Compound; System; Method; Remark; Isotropic ¹¹⁵In hyperfine coupling [MHz]; Principal ¹¹⁵In hyperfine value (smallest in size) [MHz]; Principal ¹¹⁵In hyperfine value (middle in size) [MHz]; Principal ¹¹⁵In hyperfine value (largest in size) [MHz]
amorphous InGaZnO₄ with a low mass density of 5.24 g cm⁻³; "In atom (neighbours O at 2.04, 2.11, 2.16 and 2.51 Å; nearest metal Zn at 3.05 Å; 1.94 Å from the defect) with the most spin in its sphere at an O vacancy holding one H (charge 0; as H on metal; the missing O was bonded to 2 In and 1 Zn; nearest metals In at 1.8 Å, In at 1.9 Å, Zn at 2.2 Å, Zn at 2.5 Å and In at 3.5 Å)"; LAK on r2SCAN geometries; "not checked against measurements; a learned potential made the glass; the isotropic part lacks core polarization; this form is never the stable one in HSE06"; 2721; 2638; 2643; 2882